trigonal O8 Si3 Sn1 in P3, trigonal / r2SCAN (remark: doubtful: the cell and its end members may not have kept one structure) / ΔE<sub>mix</sub> vs. P6322 SiO<sub>2</sub> and P6322 SnO<sub>2</sub> 8.535 meV/atom